Formula  Symmetry  Case  Method  Theoretical smallest direct gap [eV]  experiment
SnPb₂STe₂ (112̄0)  No. 156  film thickness 8.8 Å  r²SCAN  1.407  -
YAlCO  R-3m  (11-20) surface, 3.4 Å film  HSE  2.010  -
ScKSe₂ (112̄0)  No. 166  film thickness 5.9 Å  HSE  2.234  -
orthorhombic Sb2Se3  Pnma  sheet, 1 layer  HSE06@PBE  1.298  bulk Sb2Se3 (Pnma): smallest direct gap 1.22 eV